Calculated properties

Formula & Space group & System & Method & Remark & Result \\
\hline
ZnHg2Te3 & I212121 & - & PET-OMat-S (machine-learned potential) & - & highest Γ-point phonon frequency of the simulation cell 158.4 cm-1 \\
Mg2SnPbS2Se2 & Cm & - & HSE & - & highest Γ-point phonon frequency of the simulation cell 305.4 cm-1; mixing energy relative to MgPbSSe and MgSnSSe in the C2/m structure 1.267 meV atom⁻¹ \\
SnPb₅C₂ & I4̄, No. 82 & - & PET-OMat-S (machine-learned potential) & - & highest Γ-point phonon frequency of the simulation cell 386.1 cm-1 \\
ordered Al₀.₅In₀.₅Te & P4/mmm, No. 123 & - & PET-OMAD-S (machine-learned potential) & - & highest Γ-point phonon frequency of the simulation cell 145.9 cm-1; mixing energy relative to InTe and AlTe in the Fm3̄m structure 36.55 meV atom⁻¹ \\
HgInF₅ & Cmcm, No. 63 & - & r²SCAN & - & highest Γ-point phonon frequency of the simulation cell 523.8 cm-1 \\
wakefieldite (yttrium orthovanadate) & - & - & r²SCAN+D3(BJ) & - & highest Γ-point phonon frequency of the simulation cell 921.0 cm-1 \\
K₂BaMnBr₆ & P3̄m1, No. 164 & - & r²SCAN & - & highest Γ-point phonon frequency of the simulation cell 187.0 cm-1; highest spin moment of any atom 4.612 μB \\
SrCaSF₂ & I4mm, No. 107 & 1/1 superlattice & GGA-PBEsol & - & highest Γ-point phonon frequency of the simulation cell 355.8 cm-1 \\
TiGe₃O₈ & C222, No. 21 & - & r²SCAN & - & highest Γ-point phonon frequency of the simulation cell 840.1 cm-1; mixing energy relative to TiO₂ and GeO₂ in the I41/amd structure 15.78 meV atom⁻¹ \\
SrCu₅ & F4̄3m, No. 216 & - & MACE-MPA-0 (machine-learned potential) & - & highest Γ-point phonon frequency of the simulation cell 226.1 cm-1 \\
SrCaAlNbO₆ & F4̄3m, No. 216 & - & HSE & - & highest Γ-point phonon frequency of the simulation cell 890.0 cm-1 \\
Zr₂AgAuZn₂ & Amm2, No. 38 & - & SevenNet-0 (machine-learned potential) & - & highest Γ-point phonon frequency of the simulation cell 191.2 cm-1; mixing energy relative to ZrAgZn and ZrAuZn in the P6̄m2 structure -16.78 meV atom⁻¹ \\
hexagonal zinc(II) selenide & - & - & GGA-PBEsol & - & highest Γ-point phonon frequency of the simulation cell 224.5 cm-1 \\
Mn₃Si (trimanganese silicide) & P4/mmm, No. 123 & - & MACE-MPA-0 (machine-learned potential) & doubtful: the cells may differ in a second way, such as a distortion that only some of them made, so their differences needn't come from the stated change & highest Γ-point phonon frequency of the simulation cell 294.1 cm-1 \\
Sr₂MgSe₃ & Immm, No. 71 & - & r²SCAN & - & highest Γ-point phonon frequency of the simulation cell 216.9 cm-1 \\
K₂CdFCl₃ & Immm, No. 71 & - & r²SCAN & - & highest Γ-point phonon frequency of the simulation cell 421.2 cm-1 \\
ordered Cd₀.₂₅Hg₀.₇₅HBr & P1, No. 1 & - & GGA-PBEsol & - & highest Γ-point phonon frequency of the simulation cell 4222 cm-1 \\
VCrW & Fmm2, No. 42 & - & SevenNet-0 (machine-learned potential) & - & highest Γ-point phonon frequency of the simulation cell 226.0 cm-1; mixing energy relative to V₂W and Cr₂W in the I4/mmm structure -39.80 meV atom⁻¹ \\
ordered Al₀.₇₅Ga₀.₂₅N & Amm2, No. 38 & - & MACE-MPA-0 (machine-learned potential) & - & highest Γ-point phonon frequency of the simulation cell 792.9 cm-1; mixing energy relative to GaN and AlN in the P42/mnm structure 2.937 meV atom⁻¹ \\
BaCuAgSnS3Se & P1 & - & HSE & - & highest Γ-point phonon frequency of the simulation cell 361.7 cm-1 \\
chalcopyrite lithium indium telluride & - & - & GGA-PBEsol & - & highest Γ-point phonon frequency of the simulation cell 328.6 cm-1 \\
ordered Sn₀.₇₅Si₀.₂₅O₂ & P3, No. 143 & - & MACE-MPA-0+D3(BJ) (machine-learned potential) & - & highest Γ-point phonon frequency of the simulation cell 997.5 cm-1 \\
Al₄GeSb₂Te & I4̄2m, No. 121 & - & HSE & - & highest Γ-point phonon frequency of the simulation cell 363.1 cm-1 \\
OsHCl6 & C2/m & at 2 GPa & rVV10 & - & highest Γ-point phonon frequency of the simulation cell 985.0 cm-1 \\
SnS₂ (tin(IV) sulfide) & R3̄m, No. 166 & - & rVV10 & - & highest Γ-point phonon frequency of the simulation cell 316.1 cm-1 \\
HfO₂ (hafnium dioxide) & Pa3̄, No. 205 & in the PtO₂ lattice & r²SCAN & - & highest Γ-point phonon frequency of the simulation cell 839.8 cm-1 \\
CaOBr & C2/m & - & rVV10 & - & highest Γ-point phonon frequency of the simulation cell 799.3 cm-1 \\
LaPt₂ZnAg & F222, No. 22 & - & PET-MAD-S 1.6 (machine-learned potential) & - & highest Γ-point phonon frequency of the simulation cell 181.7 cm-1; mixing energy relative to LaPt₂Zn₂ and LaPt₂Ag₂ in the I4/mmm structure 27.9 meV atom⁻¹ \\
MgPb₂SnSe₄ & P2/m, No. 10 & - & r²SCAN & - & highest Γ-point phonon frequency of the simulation cell 181.8 cm-1 \\
ordered Si₀.₅Sn₀.₁₂₅Ge₀.₃₇₅ & P1, No. 1 & - & GFN1-xTB (tight binding) & - & highest Γ-point phonon frequency of the simulation cell 455.2 cm-1; mixing energy relative to SiGe and SiSn in the C2/c structure -71.08 meV atom⁻¹ \\
CaYRh₄ & F4̄3m, No. 216 & - & GGA-PBEsol & - & highest Γ-point phonon frequency of the simulation cell 272.4 cm-1; Poisson's ratio (Voigt–Reuss–Hill average) 0.318; aggregate compressional wave velocity VP 5.314 km/s; transverse acoustic velocity vT in polycrystalline form 2.746 km/s; elastic-constant Debye temperature TD 354.7 K \\
ordered Ba₀.₁₂₅Sr₀.₈₇₅Sn₂ & Pm, No. 6 & - & GGA-PBEsol & - & highest Γ-point phonon frequency of the simulation cell 172.8 cm-1; mixing energy relative to BaSn₂ and SrSn₂ in the Pnma structure 5.767 meV atom⁻¹ \\